InTaO<sub>4</sub> (#12) / DFT-HSE06 / theoretical bandgap 5.20 eV